Simulation summary

1. water attack on Si(OH)2F-OH with Si–O bond rupture under aqueous conditions, extra explicit H2O: 3, medium: pure water, mechanism: associative: ωB97M-V/C-PCM//B3LYP-D4 (remark: this method missed its lab check) ΔG‡ of TS4 (Si–O bond scission) measured from the separated reactants at 25 °C 37.0 kJ/mol, Gibbs free energy of the product complex relative to the separated reactants at 25 °C 7.2 kJ/mol
2. wurtzite GaN, pair made of an aluminum-for-gallium substitution and a nitrogen interstitial (Al_{Ga}–N_{i}), charge 0, C1 symmetry, local vibrational mode: the 3rd highest of 6, in a phonon gap: DFT-r2SCAN (remark: its lab check passed, but had no case like this) harmonic ¹⁴N → ¹⁵N isotope shift for the defect N atom -3.0 cm-1, harmonic isotopic shift on substituting ¹⁵N for ¹⁴N at a site 1.37 Å from the defect's N -4.6 cm-1
3. *BCl2 → *BCl + *Cl over Rh(100): r²SCAN+rVV10//rev-vdW-DF2 (remark: not checked against measurements) ΔrE for separately adsorbed species -1.39 eV
4. amorphous Ga-Zn-O with Ga:Zn = 1:2, O atom (bonded to 1 Ga and 2 Zn; 2.88 Å from the defect) at an O vacancy with one H 2.1 Å away (charge +1; as H on metal; the missing O was bonded to 3 Ga; the metals nearest to the vacant site are Ga at 1.9 Å, Ga at 2.2 Å, Ga at 2.4 Å, Zn at 2.6 Å and Zn at 2.7 Å): DFT-r2SCAN (remark: not checked against measurements; a learned potential made the glass; without the cell's charged background, about 0.2 eV higher per unit of positive charge; with the core hole its sign may differ) initial-state contribution to the O 1s binding energy shift from the average over O atoms in the defect-free film -0.39 eV, O 1s binding energy shift without final-state effects, relative to the same atom in the absence of the defect 0.01 eV
5. Ta(CH3)3Cl2* → Ta(CH2)(CH3)2Cl2* + H* step on Si-terminated TaSi2(10-12) at a CH3 precoverage of 6.5 nm⁻², surface cell area 1.53 nm²: rev-vdW-DF2 (remark: the surface itself rearranges; the layer rearranges into a higher form than its reference, and a lower one may exist; a lower path, on which other bonds change too, may exist) transition-state C–H bond length for the bond being broken 1.69 Å, transition-state imaginary-mode wavenumber with immobile slab atoms, sign dropped 954 cm-1, net charge on the adsorbate at the saddle point (Bader partitioning) -1.55 e, E_ZPE(TS) − E_ZPE(IS) -0.04 eV
6. cubic GaP, rhodium-for-gallium substitution (RhGa), net spin moment: 1 μB for charge +1, 0 μB for charge 0: HISS (remark: the spin is unsure; this method missed its lab check) E(+/0) - E_VBM 0.58 eV, donor ionization energy (+/0) 1.97 eV
7. amorphous form of Ga2O3, O atom (neighbours Ga at 1.84 Å (which has 4 O), Ga at 1.89 Å (5 O), Ga at 1.97 Å (5 O); H at 2.25 Å; 2.24 Å from the defect) at interstitial H (charge -1; as H on metal; nearest metals Ga at 1.5 Å, Ga at 2.4 Å, Ga at 3.1 Å, Ga at 3.2 Å and Ga at 3.3 Å): HSE06 on r²SCAN geometries (remark: such values missed their lab check; a learned potential made the glass; usually not the lowest form at this charge) ¹⁷O NMR quadrupolar coupling parameter C_Q 4.94 MHz, EFG asymmetry parameter η 0.51
8. wurtzite Al0.75Sc0.25N with silicon substituted on 6.25% of cation sites and a compensating cation-vacancy concentration of 2.08% of cation sites, film orientation (0001), biaxial strain 0%, one Al32Sc12Si3N48 SQS, switching path: uniform, via layered hexagonal: DFT-PBEsol (remark: the same calculation in r2SCAN+rVV10 missed its lab check; real films switch at far lower fields) intrinsic coercive field from the maximum slope of the switching path, forward 23.5 MV/cm, theoretical intrinsic coercivity from the steepest slope of the polarization-reversal path, backward 24.3 MV/cm